DFT results

Q: What does PBEsol on rescaled r2SCAN geometries give for an unsupported (100) film with a thickness of 0.45 nm, made of cubic intermetallic RhAl (space group Pm$\bar{3}$m, cubic) (3 atomic layers, both faces Al-terminated, 300 K, current along [011]) (remark: not checked against measurements; the relaxation wasn't fully converged; functionals differ widely on its moments)?
A: The ballistic conductance per unit width for a Fermi level shift of -0.2 eV is 4.23 G₀/nm, the ballistic conductance per unit width for a Fermi level shift of -0.1 eV is 5.39 G₀/nm, the ballistic conductance per unit width for a Fermi level shift of +0.1 eV is 6.99 G₀/nm and the ballistic conductance per unit width for a Fermi level shift of +0.2 eV is 7.10 G₀/nm.

Q: What does PBEsol + non-self-consistent spin-orbit coupling on rescaled r2SCAN geometries give for an unsupported (111) film with a thickness of 0.66 nm, made of cubic Rh (space group Fm$\bar{3}$m, cubic) (3 atomic layers, 300 K, current along [1-21]) (remark: not checked against measurements)?
A: The ballistic conductance per unit width for a Fermi level shift of -0.2 eV is 18.5 G₀/nm, the ballistic conductance per unit width for a Fermi level shift of -0.1 eV is 18.3 G₀/nm, the ballistic conductance per unit width for a Fermi level shift of +0.1 eV is 16.5 G₀/nm and the ballistic conductance per unit width for a Fermi level shift of +0.2 eV is 16.4 G₀/nm.

Task: estimate the DFT-r2SCAN result for an unsupported (100) film with a thickness of 1.04 nm, made of cubic intermetallic RuAl (space group Pm$\bar{3}$m, cubic) (7 atomic layers, both faces Al-terminated, 300 K, current along [010]) (remark: not checked against measurements).
Answer: ballistic conductance per unit width 10.2 G₀/nm, ballistic conductance per unit cross-sectional area 0.755 ×10¹⁵ S/m², specific ballistic conductance (G/A) divided by its bulk value 0.596 and conductivity relative to bulk at the same constant relaxation time 0.603

Task: estimate the PBEsol on rescaled r2SCAN geometries result for an unsupported (0001) film with a thickness of 0.64 nm, made of hexagonal Ru (space group P6$_3$/mmc, hexagonal) (3 atomic layers, 300 K, current along [1-100]) (remark: not checked against measurements).
Answer: ballistic conductance per unit width for a Fermi level shift of -0.2 eV 11.7 G₀/nm, ballistic conductance per unit width for a Fermi level shift of -0.1 eV 12.5 G₀/nm, ballistic conductance per unit width for a Fermi level shift of +0.1 eV 13.5 G₀/nm and ballistic conductance per unit width for a Fermi level shift of +0.2 eV 13.9 G₀/nm

Q: What does DFT-r2SCAN give for an unsupported (100) film with a thickness of 0.63 nm, made of cubic Mo (space group Im$\bar{3}$m, cubic) (4 atomic layers, with 10.1 F atoms/nm² adsorbed in an ordered layer on the top face, 300 K, current along [001]) (remark: not checked against measurements)?
A: The ballistic conductance per unit width is 6.84 G₀/nm, the ballistic conductance per unit cross-sectional area is 0.840 ×10¹⁵ S/m², the specific ballistic conductance (G/A) divided by its bulk value is 0.683 and the conductivity relative to bulk at the same constant relaxation time is 0.433.

Task: estimate the RPBE on rescaled r2SCAN geometries result for an unsupported (110) film with a thickness of 1.09 nm, made of cubic Ir (space group Fm$\bar{3}$m, cubic) (8 atomic layers, with 9.5 N atoms/nm² adsorbed in an ordered layer on the top face, 300 K, current along [001]) (remark: not checked against measurements).
Answer: ballistic conductance per unit width for a Fermi level shift of -0.2 eV 12.8 G₀/nm, ballistic conductance per unit width for a Fermi level shift of -0.1 eV 13.6 G₀/nm, ballistic conductance per unit width for a Fermi level shift of +0.1 eV 13.8 G₀/nm and ballistic conductance per unit width for a Fermi level shift of +0.2 eV 13.5 G₀/nm

Q: What does DFT-r2SCAN give for an unsupported (111) film with a thickness of 1.24 nm, made of cubic Cu (space group Fm$\bar{3}$m, cubic) (6 atomic layers, with 9 O atoms/nm² adsorbed in an ordered layer on the top face, 300 K, current along [1-21]) (remark: not checked against measurements; magnetic here, unlike the bulk, perhaps spuriously; functionals differ widely on its moments)?
A: The ballistic conductance per unit width is 13.3 G₀/nm, the ballistic conductance per unit cross-sectional area is 0.835 ×10¹⁵ S/m², the specific ballistic conductance (G/A) divided by its bulk value is 0.740, the conductivity relative to bulk at the same constant relaxation time is 0.519, the G↑/(G↑ + G↓) in the ballistic limit (↑ = majority spin) is 55 % and the ballistic conductance relative to the clean film along the same crystal direction is 0.740.

Q: What does DFT-r2SCAN give for an unsupported (111) film with a thickness of 0.31 nm, made of cubic CoSi$_2$ (cobalt silicide) (space group Fm$\bar{3}$m, cubic) (3 atomic layers, both faces Si-terminated and cut 0.77 Å above the next Co layer, 300 K, current along [1-21]) (remark: not checked against measurements)?
A: The ballistic conductance per unit width is 4.41 G₀/nm, the ballistic conductance per unit cross-sectional area is 1.12 ×10¹⁵ S/m², the specific ballistic conductance (G/A) divided by its bulk value is 1.37 and the conductivity relative to bulk at the same constant relaxation time is 1.51.

Task: estimate the RPBE on rescaled r2SCAN geometries result for an unsupported (110) film with a thickness of 0.72 nm, made of cubic intermetallic Al$_3$Sc (space group Pm$\bar{3}$m, cubic) (5 atomic layers, both faces Al-terminated, with 4.2 H atoms/nm² adsorbed in an ordered layer on the top face, 300 K, current along [1-10]) (remark: not checked against measurements).
Answer: ballistic conductance per unit width 5.61 G₀/nm, ballistic conductance per unit cross-sectional area 0.595 ×10¹⁵ S/m², specific ballistic conductance (G/A) divided by its bulk value 1.06, conductivity relative to bulk at the same constant relaxation time 0.730 and ballistic conductance relative to the clean film along the same crystal direction 0.905

Task: estimate the PBEsol + non-self-consistent spin-orbit coupling on rescaled r2SCAN geometries result for an unsupported (110) film with a thickness of 0.45 nm, made of tetragonal WSi$_2$ (tungsten silicide) (space group I4/mmm, tetragonal) (2 atomic layers, 300 K, current along [1-1-1]) (remark: not checked against measurements).
Answer: ballistic conductance per unit width 4.52 G₀/nm, ballistic conductance per unit cross-sectional area 0.771 ×10¹⁵ S/m², specific ballistic conductance (G/A) divided by its bulk value 4.71 and conductivity relative to bulk at the same constant relaxation time 2.57

Task: estimate the DFT-r2SCAN result for an unsupported (0001) film with a thickness of 0.8 nm, made of hexagonal MoP (molybdenum phosphide) (space group P$\bar{6}$m2, hexagonal) (5 atomic layers, both faces Mo-terminated, with 5.5 Cl atoms/nm² adsorbed in an ordered layer on the top face, 300 K, current along [11-20]) (remark: not checked against measurements; the adsorbed atoms are so close that they probably repel and overlap).
Answer: ballistic conductance per unit width 6.58 G₀/nm, ballistic conductance per unit cross-sectional area 0.641 ×10¹⁵ S/m², specific ballistic conductance (G/A) divided by its bulk value 1.07 and conductivity relative to bulk at the same constant relaxation time 0.416

Q: What does PBEsol on rescaled r2SCAN geometries give for a free-standing 1.29 nm thick (100) film of NiAl (space group Pm-3m) (9 atomic layers, both faces Al-terminated, with 6.1 F atoms/nm² adsorbed in an ordered layer on the top face, 300 K, current along [010]) (remark: not checked against measurements)?
A: The ballistic conductance per unit width is 15.6 G₀/nm, the ballistic conductance per unit cross-sectional area is 0.941 ×10¹⁵ S/m², the specific ballistic conductance (G/A) divided by its bulk value is 0.946, the conductivity relative to bulk at the same constant relaxation time is 0.853 and the ballistic conductance relative to the clean film along the same crystal direction is 0.983.

Q: What does RPBE on rescaled PBEsol geometries give for an unsupported (100) film with a thickness of 0.71 nm, made of cubic intermetallic CoAl (space group Pm$\bar{3}$m, cubic) (5 atomic layers, both faces Al-terminated, 300 K, current along [010]) (remark: not checked against measurements)?
A: The ballistic conductance per unit width for a Fermi level shift of -0.2 eV is 6.99 G₀/nm, the ballistic conductance per unit width for a Fermi level shift of -0.1 eV is 6.70 G₀/nm, the ballistic conductance per unit width for a Fermi level shift of +0.1 eV is 8.23 G₀/nm and the ballistic conductance per unit width for a Fermi level shift of +0.2 eV is 8.57 G₀/nm.

Q: What does PBEsol on rescaled r2SCAN geometries give for a free-standing 1.78 nm thick (101) film of MoSi2 (space group I4/mmm) (18 atomic layers, both faces Si-terminated and cut 0.99 Å above the next Mo layer, 300 K, current along [1-1-1]) (remark: not checked against measurements)?
A: The ballistic conductance per unit width for a Fermi level shift of -0.2 eV is 7.86 G₀/nm, the ballistic conductance per unit width for a Fermi level shift of -0.1 eV is 7.24 G₀/nm, the ballistic conductance per unit width for a Fermi level shift of +0.1 eV is 6.60 G₀/nm and the ballistic conductance per unit width for a Fermi level shift of +0.2 eV is 5.52 G₀/nm.

Q: What does PBEsol on rescaled r2SCAN geometries give for an unsupported (100) film with a thickness of 0.64 nm, made of cubic TiN (titanium nitride) (space group Fm$\bar{3}$m, cubic) (3 atomic layers, 300 K, current along [011]) (remark: not checked against measurements)?
A: The ballistic conductance per unit width is 9.74 G₀/nm, the ballistic conductance per unit cross-sectional area is 1.20 ×10¹⁵ S/m², the specific ballistic conductance (G/A) divided by its bulk value is 0.943 and the conductivity relative to bulk at the same constant relaxation time is 0.913.

Task: estimate the RPBE on rescaled r2SCAN geometries result for an unsupported (0001) film with a thickness of 0.43 nm, made of hexagonal Os (space group P6$_3$/mmc, hexagonal) (2 atomic layers, 300 K, current along [1-100]) (remark: not checked against measurements).
Answer: ballistic conductance per unit width for a Fermi level shift of -0.2 eV 7.60 G₀/nm, ballistic conductance per unit width for a Fermi level shift of -0.1 eV 7.82 G₀/nm, ballistic conductance per unit width for a Fermi level shift of +0.1 eV 9.70 G₀/nm and ballistic conductance per unit width for a Fermi level shift of +0.2 eV 10.7 G₀/nm